Computed values

- hydroxylated β-Ga2O3(010) (5.8 terminal OH nm⁻², 5.8 bridging OH nm⁻²), reaction O-H* + Sn(NMe2)4 → O-Sn(NMe2)3* + HNMe2 (first ligand exchange), A_cell = 1.37 nm²: r2SCAN+rVV10 length of the newly formed Sn–O bond in the product 1.96 Å